| formula | space group | functional | E_mix (ref. CdSiO₃ and CdGeO₃, both R-3) [meV/atom] |
|---|---|---|---|
| Cd₂SiGeO₆ | R3, rhombohedral | AM05 | 5.253 |